compound  symmetry  system  method  remark  result
ZrMnGe  P-62m  -  PBEsol+DMFT  -  highest long-lived on-site d-electron moment in the paramagnetic (PM) phase 2.088 μ_B; maximum instantaneous local moment of a d shell 2.758 μ_B
CrSi  P213  +1.5% biaxial strain in the (110) plane  DFT (PBEsol)  doubtful: the average over energy may be far from the value at the Fermi level itself, and can even change the other way  DOS near E_F (about ±0.2 eV) 1.083 states/eV per atom